Calculated properties

formula; case; theory; remark; result
gas-phase ligand exchange Ti(CH3)2CpCl + Al(CH3)3 → Ti(CH3)3Cp + Al(CH3)2Cl; -; transition-state theory with Eckart tunneling on PBE0-D3(BJ)//ωB97X-D3(BJ); "not checked against measurements; overstated, as the saddle lies below the reactants"; "log10 of the bimolecular rate constant in cm³/(molecule·s) at 100 °C (high-pressure limit) -13.3; log10 of the bimolecular rate constant in cm³/(molecule·s) at 200 °C (high-pressure limit) -13.1; log10 of the bimolecular rate constant in cm³/(molecule·s) at 300 °C (high-pressure limit) -13.5; log10 of the bimolecular rate constant in cm³/(molecule·s) at 400 °C (high-pressure limit) -13.7"
gas-phase ligand exchange SiH(N(CH3)2)3 + Zn(C2H5)2 → SiH(CH2CH3)(N(CH3)2)2 + Zn(N(CH3)2)(C2H5); -; transition-state theory with Eckart tunneling on PW6B95-D3(BJ)//ωB97X-D3(BJ); not checked against measurements; "log10 of the bimolecular rate constant in cm³/(molecule·s) at 100 °C (high-pressure limit) -28.8; log10 of the bimolecular rate constant in cm³/(molecule·s) at 200 °C (high-pressure limit) -26.4; log10 of the bimolecular rate constant in cm³/(molecule·s) at 300 °C (high-pressure limit) -24.7; log10 of the bimolecular rate constant in cm³/(molecule·s) at 400 °C (high-pressure limit) -23.6"
protonolysis reaction GaFI2(g) + HI(g) → GaI3(g) + HF(g); -; transition-state theory with Eckart tunneling on ωB97M-V//ωB97X-D3(BJ); "this method missed its lab check on rates; overstated, as the saddle lies below the reactants"; "log10 of the bimolecular rate constant in cm³/(molecule·s) at 100 °C (high-pressure limit) -12.9; log10 of the bimolecular rate constant in cm³/(molecule·s) at 200 °C (high-pressure limit) -13.1; log10 of the bimolecular rate constant in cm³/(molecule·s) at 300 °C (high-pressure limit) -13.2; log10 of the bimolecular rate constant in cm³/(molecule·s) at 400 °C (high-pressure limit) -13.2"
silyl-transfer reaction SnCl2 + SiHCl3 → Sn(SiCl3)Cl + HCl in the gas phase; -; transition-state theory with Eckart tunneling on PW6B95-D3(BJ)//ωB97X-D3(BJ); not checked against measurements; "log10 of the bimolecular rate constant in cm³/(molecule·s) at 100 °C (high-pressure limit) -32.3; log10 of the bimolecular rate constant in cm³/(molecule·s) at 200 °C (high-pressure limit) -28.6; log10 of the bimolecular rate constant in cm³/(molecule·s) at 300 °C (high-pressure limit) -26.1; log10 of the bimolecular rate constant in cm³/(molecule·s) at 400 °C (high-pressure limit) -24.4"
the gas-phase silylation MoH2(EtCp)2 + SiH4 → MoH2(EtCp)(SiH3) + EtCpH; EtCpH: 1-ethylcyclopentadiene; transition-state theory with Eckart tunneling on PBE0-D3(BJ)//ωB97X-D3(BJ); "not checked against measurements; part of the path wasn't followed, so the barrier may be higher; needs a change of spin, so may be far slower"; "log₁₀ k∞ at 100 °C (singlet PES, k∞ in cm³ molec⁻¹ s⁻¹) -40.3; log₁₀ k∞ at 200 °C (singlet PES, k∞ in cm³ molec⁻¹ s⁻¹) -32.8; log₁₀ k∞ at 300 °C (singlet PES, k∞ in cm³ molec⁻¹ s⁻¹) -28.1; log₁₀ k∞ at 400 °C (singlet PES, k∞ in cm³ molec⁻¹ s⁻¹) -25.4"
the gas-phase protolysis TiCl2F2 + HF → TiClF3 + HCl; -; transition-state theory with Eckart tunneling on ωB97M-V//ωB97X-D3(BJ); this method missed its lab check on rates; "log10 of the bimolecular rate constant in cm³/(molecule·s) at 100 °C (high-pressure limit) -16.7; log10 of the bimolecular rate constant in cm³/(molecule·s) at 200 °C (high-pressure limit) -15.9; log10 of the bimolecular rate constant in cm³/(molecule·s) at 300 °C (high-pressure limit) -15.4; log10 of the bimolecular rate constant in cm³/(molecule·s) at 400 °C (high-pressure limit) -15.0"
the gas-phase oxidative addition Rh(hfac)(CO) + HCl → RhH(hfac)Cl(CO); hfac: hexafluoroacetylacetonate; transition-state theory with Eckart tunneling on ωB97M-V//ωB97X-D3(BJ); "this method missed its lab check on rates; in ωB97M-V at 300 °C it's limited by collisions, so only an upper bound; overstated, as the saddle lies below the reactants; may be far slower at low pressure"; "log10 of the bimolecular rate constant in cm³/(molecule·s) at 100 °C (high-pressure limit) -9.4; log10 of the bimolecular rate constant in cm³/(molecule·s) at 200 °C (high-pressure limit) -9.4; log10 of the bimolecular rate constant in cm³/(molecule·s) at 300 °C (high-pressure limit) -9.3; log10 of the bimolecular rate constant in cm³/(molecule·s) at 400 °C (high-pressure limit) -9.4"
gas-phase protolysis Ru(CH3)Cp(CO)2 + HCOOH → Ru(HCOO)(CH3)(CO)2 + CpH; -; transition-state theory with Eckart tunneling on PBE0-D3(BJ)//ωB97X-D3(BJ) (ωB97X-V for some structures); "the same calculation in ωB97M-V missed its lab check on rates; part of the path wasn't followed, so the barrier may be higher"; "log10 of the bimolecular rate constant in cm³/(molecule·s) at 100 °C (high-pressure limit) -34.4; log10 of the bimolecular rate constant in cm³/(molecule·s) at 200 °C (high-pressure limit) -30.3; log10 of the bimolecular rate constant in cm³/(molecule·s) at 300 °C (high-pressure limit) -27.6; log10 of the bimolecular rate constant in cm³/(molecule·s) at 400 °C (high-pressure limit) -25.6"
protonolysis reaction Si(OCH3)4(g) + CH3SH(g) → Si(OCH3)3(SCH3)(g) + CH3OH(g); -; transition-state theory with Eckart tunneling on r2SCAN-D4//ωB97X-D3(BJ); the same calculation in ωB97M-V missed its lab check on rates; "log10 of the bimolecular rate constant in cm³/(molecule·s) at 100 °C (high-pressure limit) -32.1; log10 of the bimolecular rate constant in cm³/(molecule·s) at 200 °C (high-pressure limit) -28.5; log10 of the bimolecular rate constant in cm³/(molecule·s) at 300 °C (high-pressure limit) -26.0; log10 of the bimolecular rate constant in cm³/(molecule·s) at 400 °C (high-pressure limit) -24.3"
gas-phase ligand exchange between SiBr4 and SiH2I2 to form SiBr3I and SiH2BrI; -; transition-state theory with Eckart tunneling on PBE0-D3(BJ)//ωB97X-D3(BJ); not checked against measurements; "log10 of the bimolecular rate constant in cm³/(molecule·s) at 100 °C (high-pressure limit) -37.1; log10 of the bimolecular rate constant in cm³/(molecule·s) at 200 °C (high-pressure limit) -32.5; log10 of the bimolecular rate constant in cm³/(molecule·s) at 300 °C (high-pressure limit) -29.5; log10 of the bimolecular rate constant in cm³/(molecule·s) at 400 °C (high-pressure limit) -27.3"
protonolysis reaction Ti(NH2)2I2(g) + NH3(g) → Ti(NH2)3I(g) + HI(g); -; transition-state theory with Eckart tunneling on CCSD(T)//ωB97X-D3(BJ); "the same calculation in ωB97M-V missed its lab check on rates; its basis overbinds saddles with such heavy atoms, so the barrier is probably too low"; "log10 of the bimolecular rate constant in cm³/(molecule·s) at 100 °C (high-pressure limit) -21.4; log10 of the bimolecular rate constant in cm³/(molecule·s) at 200 °C (high-pressure limit) -19.8; log10 of the bimolecular rate constant in cm³/(molecule·s) at 300 °C (high-pressure limit) -18.6; log10 of the bimolecular rate constant in cm³/(molecule·s) at 400 °C (high-pressure limit) -17.8"
the gas-phase abstraction RuH2(PF3)4 + CH3 → RuH(PF3)4 + CH4; -; transition-state theory with Eckart tunneling on ωB97M-V//ωB97X-D3(BJ); "not checked against measurements; overstated, as the saddle lies below the reactants"; "log10 of the bimolecular rate constant in cm³/(molecule·s) at 100 °C (high-pressure limit) -13.3; log10 of the bimolecular rate constant in cm³/(molecule·s) at 200 °C (high-pressure limit) -13.1; log10 of the bimolecular rate constant in cm³/(molecule·s) at 300 °C (high-pressure limit) -13.1; log10 of the bimolecular rate constant in cm³/(molecule·s) at 400 °C (high-pressure limit) -13.0"
the gas-phase protolysis Cu(dmap)2 + HN(CH3)2 → Cu(N(CH3)2)(dmap) + Hdmap; Hdmap: 1-dimethylamino-2-propanol, dmap: 1-dimethylamino-2-propoxide; transition-state theory with Eckart tunneling on ωB97M-V//ωB97X-D3(BJ); this method missed its lab check on rates; "log10 of the bimolecular rate constant in cm³/(molecule·s) at 100 °C (high-pressure limit) -21.7; log10 of the bimolecular rate constant in cm³/(molecule·s) at 200 °C (high-pressure limit) -20.3; log10 of the bimolecular rate constant in cm³/(molecule·s) at 300 °C (high-pressure limit) -19.4; log10 of the bimolecular rate constant in cm³/(molecule·s) at 400 °C (high-pressure limit) -18.7"
Rh(C2H4)2(acac) + PH3 → RhH(C2H4)2(acac)(PH2) (gas phase, oxidative addition); acac: acetylacetonate; transition-state theory with Eckart tunneling on PW6B95-D3(BJ)//ωB97X-D3(BJ); "the same calculation in ωB97M-V missed its lab check on rates; may be far slower at low pressure"; "log10 of the bimolecular rate constant in cm³/(molecule·s) at 100 °C (high-pressure limit) -22.7; log10 of the bimolecular rate constant in cm³/(molecule·s) at 200 °C (high-pressure limit) -20.8; log10 of the bimolecular rate constant in cm³/(molecule·s) at 300 °C (high-pressure limit) -19.5; log10 of the bimolecular rate constant in cm³/(molecule·s) at 400 °C (high-pressure limit) -18.6"
protonolysis reaction WH2(O)Cl2(g) + H2(g) → WH3(O)Cl(g) + HCl(g); -; transition-state theory with Eckart tunneling on PBE0-D3(BJ)//ωB97X-D3(BJ) (ωB97X-V for some structures); the same calculation in ωB97M-V missed its lab check on rates; "log10 of the bimolecular rate constant in cm³/(molecule·s) at 100 °C (high-pressure limit) -25.8; log10 of the bimolecular rate constant in cm³/(molecule·s) at 200 °C (high-pressure limit) -22.9; log10 of the bimolecular rate constant in cm³/(molecule·s) at 300 °C (high-pressure limit) -20.9; log10 of the bimolecular rate constant in cm³/(molecule·s) at 400 °C (high-pressure limit) -19.6"
the gas-phase protolysis PtF6 + HCOOH → Pt(HCOO)F5 + HF; -; transition-state theory with Eckart tunneling on ωB97M-V//ωB97X-D3(BJ); "this method missed its lab check on rates; overstated, as the saddle lies below the reactants; strong spin-orbit coupling is left out"; "log10 of the bimolecular rate constant in cm³/(molecule·s) at 100 °C (high-pressure limit) -10.2; log10 of the bimolecular rate constant in cm³/(molecule·s) at 200 °C (high-pressure limit) -10.6; log10 of the bimolecular rate constant in cm³/(molecule·s) at 300 °C (high-pressure limit) -10.8; log10 of the bimolecular rate constant in cm³/(molecule·s) at 400 °C (high-pressure limit) -11.0"